Computed values

When K2SnSTe2 [P3m1, trigonal] is calculated with PET-MAD-S 1.6 (machine-learned potential), the E_form is -0.73 eV/atom.